First-principles data

formula, case, theory, remark, result
TiO₂ in the rutile structure with B on 2 of the Ti sites and 1 O site left vacant in 16 formula units, "lowest-energy config. found, stress σ = 0, s.g. P1", r2SCAN+rVV10, not checked against measurements, effective coordination number of B 3; largest displacement of B from its ideal site 1.14 Å; largest displacement of O from its ideal site 0.32 Å
"orthorhombic antipolar HfO₂ (space group No. 61, Pbca) containing boron on 6.25% of its cation sites and charge-balancing oxygen vacancies on 1.56% of its O sites", "fully relaxed, single Hf₃₀B₂O₆₃ SQS", r2SCAN+rVV10, -, effective coordination number of B 3.0; mean bond length of B 1.389 Å; effective coordination number of Hf 6.7; mean bond length of Hf 2.126 Å; effective coordination number of O 3.1; mean bond length of O 2.052 Å